{"compound": "amorphous form of InGaZnO4", "system": "Ga atom (bonded to 4 O; 3.78 Å from the defect) at an O vacancy holding one H (charge -1; as H on metal; the missing O was bonded to 1 In, 1 Ga and 1 Zn; nearest metals Ga at 1.7 Å, Zn at 1.7 Å, In at 2.4 Å, Ga at 2.6 Å and In at 2.9 Å)", "method": "DFT (r2SCAN)", "remark": "not checked against measurements; a learned potential made the glass; it may ionize in a larger cell; metals trap two of the electrons, and in HSE06 such forms are almost never as stable as charge +1; without the cell's charged background, about 0.2 eV higher per unit of positive charge; with the core hole its sign may differ", "initial-state Ga 1s binding energy relative to the average for gallium in the defect-free film [eV]": -0.09, "initial-state Ga 1s core-level shift (CLS) from the same atom's binding energy in the pristine structure [eV]": -0.15}
{"compound": "amorphous Ga-Zn oxide (Ga:Zn = 5:1)", "system": "Ga atom (bonded to 4 O; 3.89 Å from the defect) at an O vacancy (charge +2; the missing O was bonded to 3 Ga; nearest metals Ga at 1.9 Å, Ga at 2.2 Å, Ga at 2.3 Å, Ga at 3.0 Å and Ga at 3.5 Å)", "method": "DFT (r2SCAN)", "remark": "not checked against measurements; a learned potential made the glass; without the cell's charged background, about 0.2 eV higher per unit of positive charge; with the core hole its sign may differ", "initial-state Ga 1s binding energy relative to the average for gallium in the defect-free film [eV]": -0.08, "initial-state Ga 1s core-level shift (CLS) from the same atom's binding energy in the pristine structure [eV]": -0.03}
{"compound": "a-InGaO (In:Ga = 1:5)", "system": "Ga atom (bonded to 4 O; 3.67 Å from the defect) at an O vacancy (charge +2; the missing O was bonded to 1 In and 2 Ga; nearest metals Ga at 2.1 Å, In at 2.3 Å, Ga at 3.1 Å, Ga at 3.5 Å and In at 3.6 Å)", "method": "DFT (r2SCAN)", "remark": "not checked against measurements; a learned potential made the glass; without the cell's charged background, about 0.2 eV higher per unit of positive charge; with the core hole its sign may differ", "initial-state Ga 1s binding energy relative to the average for gallium in the defect-free film [eV]": 0.26, "initial-state Ga 1s core-level shift (CLS) from the same atom's binding energy in the pristine structure [eV]": 0.25}
{"compound": "a-InGaZnO (In:Ga:Zn = 2:3:1)", "system": "Ga atom (bonded to 5 O; 2.58 Å from the defect) at an O vacancy (charge 0; the missing O was bonded to 2 In and 2 Ga; nearest metals Ga at 1.7 Å, In at 1.9 Å, Ga at 2.6 Å, In at 2.7 Å and Ga at 3.6 Å)", "method": "DFT (r2SCAN)", "remark": "not checked against measurements; a learned potential made the glass; with the core hole its sign may differ", "initial-state Ga 1s binding energy relative to the average for gallium in the defect-free film [eV]": -0.03, "initial-state Ga 1s core-level shift (CLS) from the same atom's binding energy in the pristine structure [eV]": 0.11}
{"compound": "a-GaZnO (Ga:Zn = 1:1)", "system": "Ga atom (bonded to 4 O; 3.13 Å from the defect) at an O vacancy holding two H (charge +2; as one H on metal and a hydroxyl; the missing O was bonded to 2 Ga and 1 Zn; nearest metals Zn at 1.7 Å, Ga at 1.8 Å, Ga at 3.0 Å, Ga at 3.1 Å and Ga at 3.6 Å)", "method": "DFT (r2SCAN)", "remark": "not checked against measurements; a learned potential made the glass; includes a lasting rearrangement of the glass; without the cell's charged background, about 0.2 eV higher per unit of positive charge; with the core hole its sign may differ", "initial-state Ga 1s binding energy relative to the average for gallium in the defect-free film [eV]": 0.91, "initial-state Ga 1s core-level shift (CLS) from the same atom's binding energy in the pristine structure [eV]": 0.50}
{"compound": "a-InGaZnO (In:Ga:Zn = 1:3:2)", "system": "Ga atom (bonded to 4 O; 2.81 Å from the defect) at an O vacancy holding one H (charge +1; as H on metal; the missing O was bonded to 2 In and 1 Ga; nearest metals In at 1.9 Å, In at 2.1 Å, Ga at 2.8 Å, Zn at 3.3 Å and Ga at 3.4 Å)", "method": "DFT (r2SCAN)", "remark": "not checked against measurements; a learned potential made the glass; without the cell's charged background, about 0.2 eV higher per unit of positive charge; with the core hole its sign may differ", "initial-state Ga 1s binding energy relative to the average for gallium in the defect-free film [eV]": 0.07, "initial-state Ga 1s core-level shift (CLS) from the same atom's binding energy in the pristine structure [eV]": 0.43}
{"compound": "amorphous In-Ga-Zn oxide (In:Ga:Zn = 1:2:1)", "system": "Ga atom (bonded to 4 O; 3.64 Å from the defect) at an O vacancy (charge 0; the missing O was bonded to 1 In and 2 Ga; nearest metals Ga at 1.4 Å, Ga at 1.5 Å, In at 3.3 Å, In at 3.4 Å and Ga at 3.5 Å)", "method": "DFT (r2SCAN)", "remark": "not checked against measurements; a learned potential made the glass; includes a lasting rearrangement of the glass; with the core hole its sign may differ", "initial-state Ga 1s binding energy relative to the average for gallium in the defect-free film [eV]": 0.10, "initial-state Ga 1s core-level shift (CLS) from the same atom's binding energy in the pristine structure [eV]": -0.12}
{"compound": "a-InGaZnO (In:Ga:Zn = 1:4:1)", "system": "Ga atom (bonded to 4 O; 3.96 Å from the defect) at an O vacancy holding one H (charge +1; as H on metal; the missing O was bonded to 2 Ga and 1 Zn; nearest metals Ga at 1.7 Å, Ga at 2.2 Å, Zn at 2.7 Å, Ga at 2.9 Å and Ga at 3.5 Å)", "method": "DFT (r2SCAN)", "remark": "not checked against measurements; a learned potential made the glass; without the cell's charged background, about 0.2 eV higher per unit of positive charge; with the core hole its sign may differ", "initial-state Ga 1s binding energy relative to the average for gallium in the defect-free film [eV]": 0.21, "initial-state Ga 1s core-level shift (CLS) from the same atom's binding energy in the pristine structure [eV]": -0.09}
{"compound": "amorphous Ga-Zn oxide (Ga:Zn = 2:1)", "system": "Ga atom (bonded to 4 O; 2.71 Å from the defect) at interstitial H (charge -1; as H on metal; nearest metals Ga at 1.6 Å, Ga at 2.7 Å, Zn at 3.0 Å, Zn at 3.0 Å and Ga at 3.1 Å)", "method": "DFT (r2SCAN)", "remark": "not checked against measurements; a learned potential made the glass; usually not the lowest form at this charge; without the cell's charged background, about 0.2 eV higher per unit of positive charge; with the core hole its sign may differ", "initial-state Ga 1s binding energy relative to the average for gallium in the defect-free film [eV]": -0.05, "initial-state Ga 1s core-level shift (CLS) from the same atom's binding energy in the pristine structure [eV]": 0.02}
{"compound": "amorphous In-Ga oxide (In:Ga = 1:2)", "system": "Ga atom (bonded to 4 O; to 5 O without the defect; 2.35 Å from the defect) at interstitial H (charge -1; as a hydroxyl; nearest metals Ga at 2.4 Å, Ga at 2.4 Å, Ga at 2.5 Å, Ga at 2.7 Å and In at 2.9 Å)", "method": "DFT (r2SCAN)", "remark": "not checked against measurements; a learned potential made the glass; metals trap two of the electrons, and in HSE06 such forms are almost never as stable as charge +1; includes a lasting rearrangement of the glass; without the cell's charged background, about 0.2 eV higher per unit of positive charge; with the core hole its sign may differ", "initial-state Ga 1s binding energy relative to the average for gallium in the defect-free film [eV]": 0.39, "initial-state Ga 1s core-level shift (CLS) from the same atom's binding energy in the pristine structure [eV]": 0.02}
{"compound": "amorphous form of Ga2O3", "system": "Ga atom (with a share of the trapped electrons; neighbours O at 1.90, 1.92 and 1.93 Å; nearest metal Ga at 2.42 Å; 1.56 Å from the defect) at an O vacancy with one H 2.1 Å away (charge -1; as H on metal; the missing O was bonded to 3 Ga; the metals nearest to the vacant site are Ga at 1.4 Å, Ga at 1.6 Å, Ga at 2.2 Å, Ga at 3.2 Å and Ga at 3.6 Å)", "method": "DFT (r2SCAN)", "remark": "not checked against measurements; a learned potential made the glass; metals trap two of the electrons; without the cell's charged background, about 0.2 eV higher per unit of positive charge; with the core hole its sign may differ", "initial-state Ga 1s binding energy relative to the average for gallium in the defect-free film [eV]": -0.05, "initial-state Ga 1s core-level shift (CLS) from the same atom's binding energy in the pristine structure [eV]": 0.06}
{"compound": "a-InGaZnO (In:Ga:Zn = 1:3:6)", "system": "Ga atom (bonded to 4 O; 2.66 Å from the defect) at an O vacancy (charge 0; the missing O was bonded to 2 Ga and 2 Zn; nearest metals Ga at 1.5 Å, Zn at 1.6 Å, Zn at 2.3 Å, Ga at 2.7 Å and Ga at 3.5 Å)", "method": "DFT (r2SCAN)", "remark": "not checked against measurements; a learned potential made the glass; with the core hole its sign may differ", "initial-state Ga 1s binding energy relative to the average for gallium in the defect-free film [eV]": 0.31, "initial-state Ga 1s core-level shift (CLS) from the same atom's binding energy in the pristine structure [eV]": 0.30}